Calculated properties

low-density a-InGaZnO₄ (ρ = 5.53 g/cm³), O atom (bonded to 2 Ga and 1 Zn at 1.84 to 1.98 Å), sample 4, generated by quenching, no defect introduced
functional: LAK on r2SCAN geometries
remark: such values missed their lab check; a learned potential made the glass
¹⁷O quadrupole coupling constant (C_Q): 4.48 MHz